Calculated properties

compound & system & method & remark & binding energy of occupied level 2 (counted from the highest, with levels of like energy grouped) [eV] & binding energy of occupied level 3 (counted from the highest, with levels of like energy grouped) [eV] & binding energy of occupied level 4 (counted from the highest, with levels of like energy grouped) [eV] & binding energy of occupied level 5 (counted from the highest, with levels of like energy grouped) [eV] & binding energy of occupied level 6 (counted from the highest, with levels of like energy grouped) [eV] & binding energy of occupied level 7 (counted from the highest, with levels of like energy grouped) [eV] \\
\hline
gaseous Sn(dmamp)2 & name: bis(1-dimethylamino-2-methyl-2-propoxo)tin & G0W0@ωB97X-D3(BJ)//ωB97X-D3(BJ) & not checked against measurements & 8.5 & 9.0 & 9.4 & 10.0 & 10.7 & 11.9 \\